First-principles data

Formula & Symmetry & Theory & Net magnetic moment [μB per atom] \\
\hline
wurtsalt ZnZrN$_2$ & P3m1, no. 156 & DFT (r2SCAN) & 0.00 \\